DFT-PBEsol gives Cs2KMoCl6 in Fm-3m an atomic volume of 30.7 A^3/atom.
DFT-HSE06 predicts that beta1-trinickel silicide (-1% biaxial strain in the (110) plane) has an atomic volume of 10.2 A^3/atom.
r²SCAN+D3(BJ) gives GaAs5Se6Te3 in P3m1 an atomic volume of 24.3 A^3/atom.
MACE-MPA-0 (machine-learned potential) predicts that Ca2La2Pd2CuAg in Cm (at 1.5 GPa) has an atomic volume of 24.9 A^3/atom.
HSE03 predicts that Pd6NiBi in P4/mmm (remark: doubtful) has an atomic volume of 15.8 A^3/atom.
DFT-r2SCAN gives Ba2BiAsO6 in Fm-3m an atomic volume of 14.5 A^3/atom.
PET-MAD-S 1.6 (machine-learned potential) predicts that Hf2MoC2N in Imm2 has an atomic volume of 11.5 A^3/atom.
DFT-PBEsol gives strontium nickelate in P63mc an atomic volume of 11.9 A^3/atom.